First-principles data

LDA run on vertical heterostructure of bottom MoS2 (AbA), middle WS2 (BcB) and top MoS2 (CbC) monolayers, site order bottom to top, uppercase = anion, coherently strained layers (remark: not checked against measurements) finished: unit-cell parameter = 3.124 angstrom, electrostatic potential difference (vacuum above minus vacuum below) = -80.1 mV, vertical electric polarisation P_2D (upwards taken as positive) = -0.709 pC/m
optB86b-vdW run on stack of α-In2Se3 (fourfold side up), α-In2Se3 (fourfold side down) and α-In2Se3 (fourfold side down) (bottom to top) in AcBbA BcCaB CaAbC stacking, stacking listed bottom to top, anions in uppercase (remark: not checked against measurements) finished: unit-cell parameter frozen at the single-layer value = 4.047 angstrom
rev-vdW-DF2 run on a 5-layer stack of MoS2 in AbA BcB CaC AbA CaC stacking, sites lettered from the bottom, anions in capitals (remark: not checked against measurements) finished: unit-cell parameter frozen at the single-layer value = 3.163 angstrom, interlayer binding energy per interface = 22.66 meV Å⁻², electrostatic potential difference (vacuum above minus vacuum below) = -126.2 mV, vertical electric polarisation P_2D (upwards taken as positive) = -1.117 pC/m
optB86b-vdW run on an antiparallel bilayer of PtS2 sliding from AbC AcB to AbC BaC stacking, at -4% biaxial strain, sites lettered from the bottom, anions in capitals (remark: not checked against measurements) finished: lattice constant (fixed at the monolayer value under this strain) = 3.402 angstrom, electrostatic potential step change (top − bottom, in vacuum) = -175.7 mV, switchable 2D polarization (half the absolute change in out-of-plane dipole moment per unit area) = 0.778 pC/m, 2D elastic stiffness constant C11 of the monolayer = 92.0 N/m, 2D elastic stiffness constant C12 of the monolayer = 32.8 N/m